DFT results

DFT-r2SCAN run on NbTi2GaScSbO12 in Cm finished: volumetric mass density = 5.16 g/cm3, decomposition energy (negative if stable) = 37 meV/atom, E_coh = 6.09 eV per atom